With rev-vdW-DF2, we obtain for gaseous Lu(C14H26NO2)3 (C14H26NO2 has SMILES COCCN=C(C=C([O-])C(C)(C)C)C(C)(C)C) (from the crystal with space group P21/c, 4 formula units per primitive cell, hypothetical packing copied from the Er analogue) a total dipole moment of 3.06 D, a ⟨Lu–O⟩ of 2.261 Å and a ⟨Lu–N⟩ of 2.392 Å.
With DFT (LDA), we obtain for a van der Waals bilayer of MoSSe in AbA BcB registry with the S sides of its two S-Mo-Se layers facing each other (layers pressed together at 4 GPa, registry given from bottom to top, anions as capital letters) (remark: not checked against measurements) a distance from the top atomic plane of the lower layer to the bottom atomic plane of the upper layer of 2.564 Å, an electrostatic potential step Δφ across the slab (vacuum above minus below) of -153.6 mV, an interlayer shear mode of rigid layers of 33.6 cm^-1, a rigid-layer breathing mode frequency of 55.8 cm^-1, a VB splitting at K (top two bands) of 165 meV and a site-averaged interlayer electrostatic potential difference φ_upper − φ_lower of -149.4 mV.